ScH$_{2}$Br [No. 166] by r2SCAN+rVV10 => electron density of states mass 3.1 m_e, effective density of conduction states at 300 K 1.3e+20 per cm³, distance to the next conduction band 0.22 eV, hole mass 0.11 m_e, hole density of states mass 0.30 m_e, effective density of valence states at 300 K 4.1e+18 per cm³
Ca$_{5}$MnS$_{6}$ [No. 12] by r2SCAN meta-GGA => largest spin moment within a sphere 4.50 μB
LaMg$_{3}$Rh$_{8}$ [No. 160] by r2SCAN meta-GGA (remark: metallic, and in good metals electrons carry most of the heat) => bulk over shear modulus 3.31, longitudinal sound speed 5.05 km/s, transverse sound speed 2.34 km/s, mean sound speed 2.64 km/s, Debye temperature 307 K, minimum lattice thermal conductivity 0.83 W/(m K)
YbCrTeO6 [P-31c] by r2SCAN+U => largest spin moment within a sphere 2.39 μB, best other order less best altermagnet -128 meV per magnetic atom